Relaxed structures from a DFT study of Pd at the coincidence interface of Mo(110) with O-terminated α-quartz SiO2(0001)

They can include metastable forms and reference structures, such as a clean host or a free molecule. Learned potentials proposed many of the starting structures, and made any amorphous part.

A periodic cell (Mo100O72PdSi30), relaxed in r2SCAN with the first 35 atoms held:
203
Lattice="-5.4572 7.7176 0 -11.8239 -5.1451 0 0.0711 -0.8247 23.7967" pbc="T T T"
Mo -11.497 -1.322 0.016
Mo -6.066 6.372 0.036
Mo -10.755 -3.882 0.142
Mo -14.227 -1.244 0.085
Mo -3.311 -1.147 0.101
Mo -9.755 1.146 0.109
Mo -10.728 4.047 0.104
Mo -8.928 -1.288 0.152
Mo -15.163 1.236 0.177
Mo -4.249 1.394 0.173
Mo -5.194 3.97 0.153
Si -12.531 -2.792 21.05
Si -7.523 -2.19 21.165
Si -2.848 -1.933 21.163
Si -14.877 1.474 21.179
Si -10.098 1.715 21.177
Si -5.642 1.717 21.191
O -11.284 -2.181 21.86
O -13.486 1.748 22.001
O -7.02 1.66 22.048
O -8.462 -3.113 22.134
O -4.182 -2.129 22.053
O -1.855 1.932 22.136
O -6.837 -1.115 22.19
O -10.925 0.724 22.181
O -9.459 2.805 22.216
O -1.784 -1.354 22.317
O -4.506 1.902 22.337
O -16.039 1.476 22.351
Mo -13.236 3.101 23.634
Mo -7.103 0.399 23.694
Mo -1.542 0.508 23.728
Mo -12.432 0.595 23.664
Mo -7.851 2.904 23.659
Mo -5.852 -2.061 23.792
Mo -11.585 2.619 2.143
Mo -11.584 -5.107 2.208
Mo -9.726 -2.565 2.225
Mo -13.323 0.014 2.233
Mo -10.665 0.044 2.245
Mo -5.205 0.036 2.208
Mo -14.249 2.586 2.2
Mo -8.796 2.593 2.159
Mo -6.121 2.615 2.205
Mo -3.341 2.595 2.225
Mo -9.716 5.157 2.217
Mo -7.021 5.18 2.211
Mo -12.469 -2.544 2.256
Mo -7.021 -2.514 2.251
Mo -7.891 -0.006 2.251
Mo -2.43 0.028 2.285
Mo -4.256 5.176 2.263
Mo -9.744 1.32 4.443
Mo -7.011 1.311 4.447
Mo -13.356 3.877 4.448
Mo -10.622 3.876 4.441
Mo -7.918 3.877 4.448
Mo -10.635 -3.839 4.476
Mo -14.27 -1.252 4.474
Mo -11.545 -1.279 4.481
Mo -6.082 -1.273 4.456
Mo -3.371 -1.258 4.465
Mo -8.836 -1.248 4.465
Mo -15.187 1.316 4.46
Mo -12.448 1.315 4.459
Mo -4.277 1.311 4.478
Mo -1.549 1.316 4.463
Mo -5.186 3.873 4.467
Mo -6.091 6.443 4.477
Mo -11.556 -5.101 6.679
Mo -9.729 -2.562 6.69
Mo -7.009 -2.557 6.663
Mo -12.46 -2.546 6.702
Mo -13.366 0.012 6.681
Mo -10.648 0.021 6.697
Mo -7.915 0.019 6.672
Mo -5.19 0.031 6.68
Mo -2.445 0.022 6.702
Mo -14.277 2.596 6.682
Mo -11.551 2.593 6.692
Mo -8.808 2.59 6.699
Mo -6.102 2.601 6.681
Mo -3.357 2.598 6.689
Mo -9.726 5.163 6.688
Mo -7.008 5.177 6.687
Mo -4.264 5.167 6.686
Mo -10.632 -3.818 8.93
Mo -14.291 -1.275 8.943
Mo -6.112 -1.332 8.861
Mo -3.41 -1.254 8.943
Mo -8.878 -1.249 8.896
Mo -15.189 1.32 8.894
Mo -12.453 1.301 8.881
Mo -9.71 1.303 8.943
Mo -4.214 1.314 8.878
Mo -10.632 3.867 8.93
Mo -7.939 3.898 8.948
Mo -5.176 3.914 8.917
Mo -6.093 6.459 8.869
Mo -11.58 -1.271 9.012
Mo -6.97 1.312 8.951
Mo -1.544 1.309 9.002
Mo -13.376 3.867 8.961
Mo -7.979 -0.025 10.919
Mo -11.528 2.458 10.946
Mo -11.496 -5.121 11.035
Pd -5.211 -0.014 10.954
Mo -13.433 0.069 11.05
Mo -5.98 2.576 11
Mo -6.988 5.311 10.954
Mo -7.105 -2.38 11.066
Mo -14.223 2.578 11.136
Mo -4.284 5.213 11.119
Mo -9.575 -2.479 11.226
Mo -10.824 -0.036 11.224
Mo -2.245 0.014 11.181
Mo -3.567 2.512 11.168
Mo -8.794 2.805 11.272
Mo -9.727 4.992 11.307
O -10.182 -4.119 12.501
O -14.713 -0.983 12.491
O -3.856 -1.079 12.612
O -8.951 0.824 12.556
O -12.703 2.713 12.698
O -7.184 2.868 12.729
O -5.775 5.071 12.676
O -5.915 -2.775 12.773
O -3.027 1.296 12.752
O -10.158 -1.376 12.89
O -12.441 -0.054 12.855
O -0.626 0.134 12.861
Si -13.593 -0.798 13.719
Si -9.312 -0.26 13.736
Si -3.661 0.115 13.691
Si -11.948 3.733 13.714
Si -6.441 3.978 13.67
Si -11.145 -4.696 13.763
O -13.103 -2.198 14.315
O -15.744 1.772 14.296
O -8.013 -0.877 14.477
O -4.967 0.622 14.5
O -10.753 2.999 14.534
O -5.275 3.225 14.488
O -7.458 4.691 14.687
O -7.577 -3.437 14.784
O -2.615 -0.421 14.804
O -10.22 0.44 14.862
O -14.18 -0.06 15.021
O -11.438 -3.884 15.124
Si -5.355 1.901 15.41
Si -7.793 -2.049 15.581
Si -15.203 1.031 15.617
Si -10.511 1.826 15.629
Si -8.023 5.891 15.596
Si -12.472 -2.77 15.682
O -6.837 1.695 15.99
O -4.035 -2.289 16.052
O -4.635 5.521 16.395
O -9.084 -2.169 16.514
O -6.527 -1.749 16.513
O -11.824 1.611 16.513
O -11.642 -1.701 16.567
O -9.288 2.191 16.613
O -4.366 2.159 16.635
O -1.787 1.808 16.674
O -14.398 1.959 16.67
O -7.125 6.159 16.898
Si -5.106 -1.992 17.212
Si -7.834 1.899 17.238
Si -10.326 -1.883 17.49
Si -13.036 1.829 17.537
Si -3.06 2.299 17.545
Si -5.655 6.055 17.534
O -4.718 -0.631 17.976
O -11.51 -5.389 18.057
O -14.744 -1.327 18.073
O -7.779 0.558 18.145
O -7.421 3.161 18.16
O -10.558 4.485 18.251
O -10.105 -0.537 18.361
O -12.809 3.196 18.376
O -10.444 -3.104 18.522
O -13.09 0.594 18.572
O -3.26 1.375 18.845
O -5.745 5.077 18.802
Si -10.941 -4.449 19.226
Si -8.774 -0.158 19.206
Si -13.923 -0.598 19.264
Si -4.093 0.072 19.276
Si -11.532 3.669 19.254
Si -6.672 3.902 19.381
O -8.206 -1.508 19.871
O -10.865 2.365 19.917
O -12.983 -1.693 19.957
O -3.009 -0.869 19.987
O -15.182 2.597 20.057
O -5.651 2.94 20.157
O -12.138 -4.147 20.26
O -5.298 0.407 20.306
O -14.868 0.042 20.417
O -8.979 0.837 20.437
O -6.398 -3.119 20.51
O -7.747 4.44 20.464

A periodic cell (Mo100O72PdSi30), relaxed in r2SCAN with the first 35 atoms held:
203
Lattice="-5.4572 7.7176 0 -11.8239 -5.1451 0 0.0711 -0.8247 23.7967" pbc="T T T"
Mo -11.497 -1.322 0.016
Mo -6.066 6.372 0.036
Mo -10.755 -3.882 0.142
Mo -14.227 -1.244 0.085
Mo -3.311 -1.147 0.101
Mo -9.755 1.146 0.109
Mo -10.728 4.047 0.104
Mo -8.928 -1.288 0.152
Mo -15.163 1.236 0.177
Mo -4.249 1.394 0.173
Mo -5.194 3.97 0.153
Si -12.531 -2.792 21.05
Si -7.523 -2.19 21.165
Si -2.848 -1.933 21.163
Si -14.877 1.474 21.179
Si -10.098 1.715 21.177
Si -5.642 1.717 21.191
O -11.284 -2.181 21.86
O -13.486 1.748 22.001
O -7.02 1.66 22.048
O -8.462 -3.113 22.134
O -4.182 -2.129 22.053
O -1.855 1.932 22.136
O -6.837 -1.115 22.19
O -10.925 0.724 22.181
O -9.459 2.805 22.216
O -1.784 -1.354 22.317
O -4.506 1.902 22.337
O -16.039 1.476 22.351
Mo -13.236 3.101 23.634
Mo -7.103 0.399 23.694
Mo -1.542 0.508 23.728
Mo -12.432 0.595 23.664
Mo -7.851 2.904 23.659
Mo -5.852 -2.061 23.792
Mo -11.597 2.612 2.145
Mo -11.59 -5.112 2.214
Mo -9.736 -2.575 2.23
Mo -13.333 0.005 2.235
Mo -10.677 0.036 2.244
Mo -7.902 -0.014 2.249
Mo -5.213 0.029 2.205
Mo -14.259 2.579 2.201
Mo -8.804 2.582 2.151
Mo -6.129 2.609 2.205
Mo -3.345 2.585 2.228
Mo -9.724 5.151 2.214
Mo -7.028 5.174 2.207
Mo -12.477 -2.55 2.251
Mo -7.033 -2.52 2.251
Mo -2.436 0.02 2.282
Mo -4.262 5.168 2.264
Mo -6.105 -1.29 4.447
Mo -9.763 1.303 4.442
Mo -7.028 1.299 4.448
Mo -10.645 3.859 4.432
Mo -7.932 3.866 4.445
Mo -10.651 -3.851 4.473
Mo -14.287 -1.267 4.485
Mo -11.563 -1.289 4.486
Mo -8.855 -1.263 4.468
Mo -3.387 -1.271 4.457
Mo -15.201 1.3 4.472
Mo -12.474 1.304 4.465
Mo -4.292 1.297 4.469
Mo -1.56 1.295 4.475
Mo -13.38 3.867 4.458
Mo -5.202 3.86 4.455
Mo -6.101 6.428 4.475
Mo -11.567 -5.147 6.697
Mo -12.476 -2.569 6.706
Mo -9.762 -2.58 6.714
Mo -7.027 -2.58 6.664
Mo -13.396 -0.007 6.696
Mo -10.685 0.007 6.705
Mo -7.946 -0.014 6.671
Mo -5.206 0.009 6.674
Mo -2.46 0.006 6.697
Mo -14.32 2.58 6.701
Mo -11.589 2.569 6.691
Mo -8.858 2.571 6.677
Mo -6.118 2.57 6.668
Mo -3.398 2.582 6.686
Mo -9.764 5.129 6.66
Mo -7.025 5.141 6.673
Mo -4.302 5.146 6.709
Mo -3.432 -1.385 8.887
Mo -8.89 -1.254 8.899
Mo -6.109 -1.329 8.884
Mo -4.257 1.241 8.887
Mo -15.219 1.273 8.916
Mo -12.514 1.303 8.918
Mo -9.769 1.276 8.934
Mo -7.052 1.3 8.882
Mo -1.512 1.363 8.874
Mo -10.664 3.826 8.936
Mo -7.977 3.829 8.921
Mo -5.21 3.871 8.929
Mo -6.166 6.429 8.914
Mo -10.656 -3.852 9.002
Mo -14.311 -1.297 8.957
Mo -13.421 3.843 8.963
Mo -11.579 -1.27 9.053
Pd -2.483 0.005 10.859
Mo -11.552 -5.248 10.986
Mo -7.13 -2.484 11.022
Mo -7.827 -0.007 11
Mo -5.357 -0.024 10.999
Mo -11.548 2.465 11.046
Mo -5.994 2.478 10.982
Mo -13.501 0.065 11.063
Mo -7.113 5.041 11.078
Mo -10.891 -0.058 11.226
Mo -8.96 2.476 11.206
Mo -3.581 2.495 11.247
Mo -9.665 5.171 11.177
Mo -4.348 5.161 11.151
Mo -9.559 -2.538 11.295
Mo -14.289 2.606 11.285
O -14.734 -1.001 12.526
O -7.243 3.289 12.475
O -4.452 -0.933 12.626
O -11.38 4.563 12.586
O -8.578 0.929 12.733
O -12.063 -4.738 12.786
O -10.04 -1.2 12.819
O -12.422 -0.182 12.805
O -3.066 1.325 12.807
O -12.756 2.469 12.826
O -5.76 5.267 12.795
O -9.665 -3.842 12.899
Si -3.697 0.101 13.648
Si -13.576 -0.864 13.725
Si -11.954 3.546 13.741
Si -6.396 4.065 13.674
Si -10.84 -4.543 13.811
Si -9.138 -0.21 13.758
O -13.041 -2.245 14.315
O -15.599 1.808 14.312
O -5.301 3.084 14.313
O -7.904 -0.969 14.473
O -2.556 -0.677 14.487
O -10.695 2.901 14.536
O -4.806 0.573 14.736
O -7.46 -3.506 14.846
O -7.396 4.527 14.835
O -10.077 0.392 14.915
O -14.151 -0.119 15.031
O -11.35 -3.89 15.213
Si -5.325 1.915 15.438
Si -7.741 -2.113 15.608
Si -15.145 1.01 15.621
Si -7.999 5.838 15.555
Si -12.442 -2.805 15.701
Si -10.449 1.766 15.666
O -4.019 -2.274 16.048
O -6.813 1.693 15.999
O -4.631 5.538 16.353
O -9.081 -2.212 16.476
O -11.784 1.526 16.511
O -6.522 -1.785 16.595
O -11.655 -1.72 16.613
O -1.828 1.794 16.633
O -14.347 1.893 16.716
O -9.267 2.188 16.672
O -4.395 2.374 16.655
O -7.107 6.263 16.825
Si -5.066 -1.975 17.232
Si -7.796 1.902 17.259
Si -10.3 -1.896 17.479
Si -3.055 2.36 17.532
Si -5.649 6.091 17.489
Si -12.969 1.808 17.554
O -11.485 -5.37 18.041
O -4.674 -0.591 17.954
O -14.663 -1.274 18.055
O -7.727 0.569 18.177
O -7.391 3.173 18.16
O -10.054 -0.534 18.319
O -12.726 3.215 18.319
O -10.477 4.529 18.304
O -10.402 -3.094 18.541
O -13.013 0.631 18.656
O -3.27 1.425 18.828
O -5.759 5.106 18.757
Si -10.925 -4.441 19.223
Si -8.75 -0.156 19.204
Si -13.882 -0.571 19.281
Si -4.073 0.104 19.27
Si -11.488 3.69 19.252
Si -6.65 3.923 19.376
O -8.198 -1.511 19.869
O -10.844 2.375 19.913
O -12.97 -1.686 19.97
O -3.004 -0.841 20.003
O -15.172 2.598 20.058
O -5.641 2.964 20.174
O -12.131 -4.14 20.25
O -5.293 0.422 20.29
O -14.864 0.043 20.417
O -8.986 0.824 20.442
O -6.401 -3.127 20.515
O -7.737 4.455 20.452

A periodic cell (Mo100O72PdSi30), relaxed in r2SCAN with the first 35 atoms held:
203
Lattice="-5.4572 7.7176 0 -11.8239 -5.1451 0 0.0711 -0.8247 23.7967" pbc="T T T"
Mo -11.497 -1.322 0.016
Mo -6.066 6.372 0.036
Mo -10.755 -3.882 0.142
Mo -14.227 -1.244 0.085
Mo -3.311 -1.147 0.101
Mo -9.755 1.146 0.109
Mo -10.728 4.047 0.104
Mo -8.928 -1.288 0.152
Mo -15.163 1.236 0.177
Mo -4.249 1.394 0.173
Mo -5.194 3.97 0.153
Si -12.531 -2.792 21.05
Si -7.523 -2.19 21.165
Si -2.848 -1.933 21.163
Si -14.877 1.474 21.179
Si -10.098 1.715 21.177
Si -5.642 1.717 21.191
O -11.284 -2.181 21.86
O -13.486 1.748 22.001
O -7.02 1.66 22.048
O -8.462 -3.113 22.134
O -4.182 -2.129 22.053
O -1.855 1.932 22.136
O -6.837 -1.115 22.19
O -10.925 0.724 22.181
O -9.459 2.805 22.216
O -1.784 -1.354 22.317
O -4.506 1.902 22.337
O -16.039 1.476 22.351
Mo -13.236 3.101 23.634
Mo -7.103 0.399 23.694
Mo -1.542 0.508 23.728
Mo -12.432 0.595 23.664
Mo -7.851 2.904 23.659
Mo -5.852 -2.061 23.792
Mo -11.585 2.62 2.145
Mo -11.58 -5.104 2.209
Mo -9.724 -2.566 2.225
Mo -13.322 0.015 2.228
Mo -10.665 0.044 2.246
Mo -7.89 -0.002 2.249
Mo -5.2 0.038 2.209
Mo -14.247 2.588 2.197
Mo -8.792 2.595 2.155
Mo -6.119 2.619 2.204
Mo -3.338 2.594 2.225
Mo -9.713 5.158 2.214
Mo -7.017 5.185 2.211
Mo -12.467 -2.541 2.255
Mo -7.018 -2.509 2.251
Mo -2.426 0.03 2.282
Mo -4.251 5.176 2.263
Mo -6.075 -1.272 4.449
Mo -9.74 1.319 4.442
Mo -10.621 3.878 4.436
Mo -7.915 3.881 4.447
Mo -10.63 -3.837 4.472
Mo -14.266 -1.252 4.483
Mo -11.543 -1.278 4.479
Mo -3.365 -1.253 4.463
Mo -8.831 -1.246 4.466
Mo -15.178 1.317 4.462
Mo -12.448 1.319 4.458
Mo -7.007 1.311 4.452
Mo -4.27 1.316 4.472
Mo -1.545 1.314 4.456
Mo -13.36 3.889 4.457
Mo -5.185 3.876 4.461
Mo -6.085 6.447 4.474
Mo -11.542 -5.092 6.686
Mo -6.992 -2.554 6.67
Mo -12.449 -2.534 6.698
Mo -9.73 -2.537 6.714
Mo -13.352 0.012 6.689
Mo -10.645 0.027 6.688
Mo -7.9 0.016 6.669
Mo -5.178 0.035 6.679
Mo -2.429 0.038 6.694
Mo -14.276 2.598 6.674
Mo -11.549 2.604 6.681
Mo -8.82 2.606 6.681
Mo -6.09 2.608 6.68
Mo -3.356 2.608 6.697
Mo -9.72 5.168 6.682
Mo -6.994 5.177 6.685
Mo -4.27 5.18 6.684
Mo -10.579 -3.842 8.913
Mo -14.334 -1.252 8.909
Mo -6.063 -1.28 8.901
Mo -8.826 -1.244 8.894
Mo -3.357 -1.245 8.912
Mo -15.178 1.308 8.886
Mo -12.471 1.325 8.866
Mo -9.726 1.288 8.91
Mo -7.014 1.34 8.892
Mo -4.212 1.286 8.889
Mo -13.369 3.88 8.94
Mo -10.617 3.872 8.937
Mo -7.927 3.892 8.945
Mo -5.179 3.904 8.94
Mo -6.085 6.473 8.867
Mo -1.496 1.378 9.022
Pd -11.607 -1.34 9.2
Mo -5.19 0.044 10.943
Mo -7.003 5.333 10.934
Mo -11.475 -5.114 11.006
Mo -7.876 -0.004 10.954
Mo -13.407 0.063 11.022
Mo -5.969 2.434 11.036
Mo -11.531 2.459 10.958
Mo -7.117 -2.4 11.099
Mo -14.223 2.582 11.148
Mo -4.273 5.22 11.122
Mo -9.551 -2.477 11.216
Mo -2.26 0.102 11.169
Mo -10.659 0.185 11.24
Mo -3.508 2.546 11.197
Mo -8.789 2.767 11.288
Mo -9.757 4.956 11.269
O -10.203 -4.129 12.5
O -14.707 -0.965 12.495
O -4.111 -0.837 12.495
O -8.947 0.785 12.6
O -12.731 2.71 12.707
O -7.191 2.856 12.708
O -5.796 5.065 12.656
O -5.886 -2.825 12.788
O -12.424 -0.038 12.822
O -0.641 0.116 12.814
O -2.964 1.379 12.825
O -10.133 -1.422 12.898
Si -6.459 3.974 13.649
Si -11.178 -4.709 13.745
Si -13.571 -0.761 13.707
Si -3.682 0.201 13.689
Si -11.936 3.692 13.727
Si -9.303 -0.327 13.766
O -13.058 -2.151 14.299
O -15.771 1.767 14.29
O -7.985 -0.919 14.495
O -10.743 2.919 14.514
O -5.293 3.249 14.492
O -4.935 0.675 14.585
O -2.64 -0.519 14.679
O -7.51 4.631 14.669
O -7.528 -3.473 14.83
O -10.206 0.367 14.904
O -14.168 -0.029 15.01
O -11.506 -3.924 15.116
Si -5.388 1.956 15.454
Si -7.784 -2.083 15.609
Si -15.21 1.041 15.612
Si -10.524 1.768 15.635
Si -8.055 5.85 15.558
Si -12.505 -2.777 15.67
O -4.066 -2.296 16.044
O -6.885 1.721 15.978
O -4.635 5.521 16.393
O -9.109 -2.208 16.494
O -11.857 1.566 16.49
O -11.672 -1.755 16.604
O -6.551 -1.76 16.578
O -1.888 1.822 16.595
O -9.333 2.166 16.646
O -14.416 1.969 16.677
O -4.462 2.242 16.722
O -7.134 6.164 16.836
Si -5.106 -1.988 17.231
Si -7.865 1.896 17.246
Si -10.332 -1.912 17.493
Si -13.045 1.831 17.531
Si -5.678 6.056 17.509
Si -3.097 2.328 17.55
O -4.695 -0.617 17.967
O -11.55 -5.386 18.051
O -14.73 -1.307 18.078
O -7.78 0.551 18.145
O -7.456 3.156 18.168
O -10.101 -0.557 18.348
O -12.783 3.207 18.346
O -10.529 4.5 18.281
O -10.431 -3.121 18.538
O -13.095 0.618 18.593
O -3.244 1.384 18.844
O -5.779 5.075 18.775
Si -10.955 -4.464 19.224
Si -8.778 -0.167 19.202
Si -13.914 -0.589 19.275
Si -4.081 0.081 19.275
Si -11.523 3.67 19.254
Si -6.687 3.897 19.378
O -8.206 -1.512 19.87
O -10.868 2.362 19.917
O -12.972 -1.69 19.955
O -3.002 -0.867 19.987
O -15.19 2.575 20.041
O -5.659 2.939 20.15
O -12.142 -4.151 20.265
O -5.289 0.411 20.302
O -14.864 0.033 20.433
O -8.987 0.832 20.431
O -6.404 -3.127 20.513
O -7.75 4.438 20.469

A slab (Mo101O72PdSi30, net moment 3.5 μB), relaxed in r2SCAN with the first 35 atoms held:
204
Lattice="-5.4572 7.7176 0 -11.8239 -5.1451 0 0 0 35.64" pbc="T T F"
Si -12.531 -2.792 15.338
Si -7.523 -2.19 15.453
Si -14.877 1.474 15.468
Si -10.098 1.715 15.466
Si -5.642 1.717 15.479
Si -8.305 5.784 15.452
O -11.284 -2.181 16.149
O -13.486 1.748 16.289
O -7.02 1.66 16.337
O -9.639 5.588 16.342
O -8.462 -3.113 16.423
O -1.855 1.932 16.425
O -6.837 -1.115 16.478
O -10.925 0.724 16.47
O -9.459 2.805 16.505
O -16.039 1.476 16.639
O -4.506 1.902 16.625
O -7.241 6.363 16.605
Mo -7.851 2.904 17.947
Mo -13.236 3.101 17.922
Mo -7.103 0.399 17.982
Mo -1.542 0.508 18.017
Mo -12.432 0.595 17.952
Mo -11.426 -2.147 18.101
Mo -5.852 -2.061 18.081
Mo -5.995 5.548 18.121
Mo -8.857 -2.112 18.238
Mo -9.684 0.322 18.194
Mo -16.141 3.01 18.227
Mo -5.123 3.145 18.238
Mo -2.332 3.076 18.17
Mo -10.656 3.222 18.189
Mo -8.697 5.745 18.187
Mo -15.092 0.411 18.263
Mo -4.177 0.569 18.258
O -3.882 0.288 6.491
O -6.858 4.261 6.543
O -13.825 -0.552 6.61
O -9.391 -0.781 6.69
O -11.233 -4.004 6.814
O -12.016 2.923 6.923
O -3.334 3.764 7.005
O -8.002 1.275 7.316
O -9.922 -3.287 7.417
O -9.956 5.661 7.541
O -5.909 -2.203 7.771
Si -3.973 -0.497 7.883
Si -8.97 0.089 7.991
O -8.26 2.532 7.991
Si -6.902 3.517 7.964
Si -13.982 -1.16 8.094
Si -11.823 3.933 8.133
Si -10.669 -4.453 8.262
O -5.564 2.693 8.345
O -15.461 1.845 8.55
O -2.562 -0.823 8.642
O -13.083 -2.359 8.651
O -10.204 0.739 8.815
O -4.87 0.252 9.015
O -13.183 4.335 8.969
O -8.111 -0.749 9.073
O -10.796 3.3 9.225
O -7.203 4.452 9.262
O -14.233 -0.262 9.406
O -11.474 -4.101 9.623
Si -5.307 1.691 9.577
Si -7.911 5.781 9.809
Si -7.825 -2.08 9.921
Si -15.125 0.99 9.877
Si -10.449 1.889 9.912
Si -12.44 -2.868 10.035
O -9.356 5.406 10.409
O -6.641 1.544 10.454
O -4.192 2.334 10.565
O -4.632 5.591 10.607
O -6.486 -1.938 10.801
O -11.577 -1.734 10.809
O -11.696 1.45 10.847
O -14.293 1.87 10.945
O -9.184 2.039 10.906
O -9.027 -2.301 10.968
O -1.722 1.793 11.103
O -7.073 6.387 11.056
Si -5.056 -2.096 11.48
Si -7.753 1.779 11.565
Si -3.105 2.329 11.739
Si -5.654 6.102 11.742
Si -10.323 -1.904 11.811
Si -12.938 1.744 11.807
O -4.791 -0.74 12.313
O -16.899 2.285 12.414
O -2.978 3.819 12.37
O -7.729 0.449 12.497
O -7.441 3.041 12.531
O -10.474 4.391 12.548
O -12.763 3.137 12.631
O -10.126 -0.535 12.662
O -10.54 -3.061 12.905
O -13.061 0.551 12.897
O -3.478 1.39 12.998
O -5.821 5.047 12.954
Si -13.953 -0.614 13.542
Si -8.799 -0.183 13.512
Si -4.158 0.046 13.539
Si -11.52 3.651 13.52
Si -10.945 -4.451 13.559
Si -6.673 3.887 13.648
O -8.304 -1.534 14.226
O -13.036 -1.719 14.263
O -3.034 -0.809 14.323
O -10.912 2.357 14.257
O -15.162 2.643 14.402
O -5.639 2.991 14.503
O -12.146 -4.182 14.612
O -5.335 0.403 14.608
O -14.885 0.048 14.709
O -8.981 0.842 14.735
O -7.734 4.464 14.744
O -11.862 4.624 14.755
Mo -11.515 1.796 20.227
Mo -8.725 1.766 20.245
Mo -12.398 -3.367 20.339
Mo -9.655 -3.39 20.313
Mo -13.249 -0.811 20.319
Mo -10.595 -0.78 20.33
Mo -7.818 -0.83 20.334
Mo -5.132 -0.786 20.292
Mo -14.177 1.76 20.282
Mo -6.05 1.795 20.289
Mo -3.265 1.769 20.312
Mo -9.642 4.336 20.303
Mo -12.406 4.379 20.337
Mo -6.947 4.356 20.297
Mo -4.182 4.353 20.349
Mo -5.144 6.933 20.295
Mo -2.355 -0.797 20.37
Mo -8.757 -2.072 22.544
Mo -6.011 -2.095 22.537
Mo -15.112 0.492 22.543
Mo -12.379 0.496 22.546
Mo -9.672 0.497 22.517
Mo -6.934 0.484 22.538
Mo -5.113 3.049 22.55
Mo -13.285 3.059 22.536
Mo -10.553 3.055 22.524
Mo -7.842 3.054 22.536
Mo -8.755 5.638 22.544
Mo -11.47 -2.101 22.569
Mo -4.209 0.49 22.554
Mo -1.473 0.487 22.556
Mo -16.015 3.052 22.554
Mo -2.376 3.069 22.562
Mo -6.014 5.617 22.563
Mo -12.382 -3.37 24.787
Mo -9.649 -3.38 24.783
Mo -13.297 -0.799 24.772
Mo -10.556 -0.79 24.773
Mo -7.838 -0.796 24.76
Mo -5.108 -0.798 24.773
Mo -2.385 -0.804 24.778
Mo -14.207 1.775 24.784
Mo -11.475 1.77 24.764
Mo -8.747 1.776 24.764
Mo -6.022 1.778 24.767
Mo -3.291 1.773 24.783
Mo -12.384 4.344 24.756
Mo -9.657 4.343 24.769
Mo -4.191 4.341 24.794
Mo -6.93 4.351 24.764
Mo -5.104 6.921 24.78
Mo -11.462 -2.055 26.984
Mo -8.738 -2.099 27.019
Mo -6.017 -2.08 27.008
Mo -15.112 0.486 26.999
Mo -12.391 0.492 27.017
Mo -9.664 0.48 27.021
Mo -6.93 0.485 27.013
Mo -4.208 0.501 27.022
Mo -1.483 0.458 26.989
Mo -16.043 3.076 27.049
Mo -13.288 3.054 27.008
Mo -10.567 3.068 27.013
Mo -7.838 3.053 27.015
Mo -5.115 3.068 27.005
Mo -8.74 5.638 27.026
Mo -6.011 5.629 27.021
Mo -2.356 3.044 27.053
Mo -9.557 -3.384 29.134
Mo -10.585 -0.827 29.111
Mo -7.835 -0.791 29.129
Mo -5.114 -0.807 29.131
Mo -2.362 -0.767 29.111
Mo -13.353 -0.709 29.137
Mo -11.47 1.785 29.133
Mo -8.755 1.754 29.136
Mo -3.389 1.795 29.138
Mo -6.93 4.334 29.137
Mo -9.648 4.367 29.134
Mo -5.049 6.832 29.138
Pd -12.385 -3.37 29.187
Mo -14.195 1.787 29.158
Mo -6.032 1.772 29.153
Mo -12.371 4.348 29.154
Mo -4.205 4.337 29.16
